Simulation summary

We ran r2SCAN on IrBaSbO6 (P312, trigonal) and found that its unsigned quadrupole coupling constant (QCC) of Sb is 77.1 MHz, its max. NQR freq. (Sb) is 23.1 MHz, its oxygen electric field gradient (Vzz) is 7.86 ×10²¹ V/m², its O-site field-gradient asymmetry parameter is 0.90, its unsigned quadrupole coupling constant (QCC) of O is 4.87 MHz and its max. NQR freq. (O) is 1.31 MHz.

When MgLi2SiSe4 (Pmn2_1, orthorhombic) is calculated with r2SCAN, the unsigned quadrupole coupling constant (QCC) of Mg is 1.88 MHz, the max. NQR freq. (Mg) is 0.556 MHz, the silicon electric field gradient (Vzz) is 0.153 ×10²¹ V/m² and the Si-site field-gradient asymmetry parameter is 0.56.

We ran r2SCAN on Ga4Pd5Ba2 (Fmmm, orthorhombic) and found that its unsigned quadrupole coupling constant (QCC) of Ga is 33.3 MHz and its max. NQR freq. (Ga) is 16.9 MHz.

When Nb5SrBa2O15 (P4/mbm, tetragonal) is calculated with r2SCAN, the unsigned quadrupole coupling constant (QCC) of Sr is 1.32 MHz and the max. NQR freq. (Sr) is 0.221 MHz.

We ran r2SCAN+rVV10 on RbLuSe2 (P63/mmc) and found that its unsigned quadrupole coupling constant (QCC) of Lu is 198 MHz, its max. NQR freq. (Lu) is 42.5 MHz, its selenium electric field gradient (Vzz) is -0.73 ×10²¹ V/m² and its Se-site field-gradient asymmetry parameter is 0.00.

When MnNi9Sb2 (P4/mmm) is calculated with r2SCAN, the unsigned quadrupole coupling constant (QCC) of Sb is 32.9 MHz and the max. NQR freq. (Sb) is 9.86 MHz.

When Ca4AsTe2Cl (P2/m) is calculated with r2SCAN+rVV10, the unsigned quadrupole coupling constant (QCC) of Cl is 3.32 MHz and the max. NQR freq. (Cl) is 1.90 MHz.

We ran r2SCAN on AlGa2Ti (I-4m2, tetragonal) and found that its unsigned quadrupole coupling constant (QCC) of Al is 3.88 MHz and its max. NQR freq. (Al) is 1.16 MHz.